Compound	Space group	Functional	Formation energy [eV/atom]
Ca7BiSi8Te8O48	P312	r2SCANh	-2.21
SrMg9Cu3	C2/m	r²SCAN	-0.04
RaAl2O4	P6322	r2SCAN+rVV10	-3.33
Ga24Al7BN32	P1	r2SCANh	-0.88
CaMg14FeSi8O32	P-1	r2SCAN+U	-3.10
Nb10Ge6C	P-31m	r²SCAN	-0.61
Pr2ErSi2	P4/mbm	r²SCAN	-0.76
double perovskite Sr2LuBiO6	-	r2SCAN+rVV10	-2.75